Calculated properties

amorphous InGaZnO4 cooled from the melt at 3 K/ps, Zn atom (bonded to 4 O; 2.72 Å from the defect) at an O vacancy holding one H (charge -1; as H on metal; the missing O was bonded to 1 In, 1 Ga and 2 Zn; nearest metals Ga at 1.2 Å, Ga at 1.7 Å, Ga at 2.8 Å, Zn at 3.0 Å and In at 3.3 Å) by r2SCAN meta-GGA (remark: not checked against measurements; a learned potential made the glass; it may ionize in a larger cell; metals trap two of the electrons, and in HSE06 such forms are almost never as stable as charge +1; without the cell's charged background, about 0.2 eV higher per unit of positive charge; with the core hole its sign may differ) → initial-state Zn 1s binding-energy shift (relative to its element's mean in the defect-free film) 0.36 eV, initial-state Zn 1s binding-energy shift (relative to the same atom without the defect) 0.14 eV